1. KC2N2I (space group C2/m): r²SCAN+rVV10 nearest-neighbour bond length d(C–N) 1.16 Å, nearest-neighbour bond length d(C–I) 2.27 Å, nearest-neighbour bond length d(K–N) 2.82 Å
2. W6MoCr (space group Cmmm): r2SCAN meta-GGA elastic shear modulus 150 GPa, Young's modulus (Y) 386 GPa, Poisson ratio 0.28, volumetric mass density 16.9 g/cm³, inverse volume compressibility 299 GPa, AU 0.05
3. K2NaCrO4 (space group I-4): r²SCAN+U paramagnetic Curie–Weiss temperature -4.2 K
4. Ti2IrPtCu2Al2 (space group P-4m2): r2SCAN meta-GGA stiffness matrix element C11 293 GPa, stiffness matrix element C12 96.3 GPa, stiffness matrix element C13 174 GPa, stiffness matrix element C33 214 GPa, stiffness matrix element C44 91.7 GPa, stiffness matrix element C66 19.4 GPa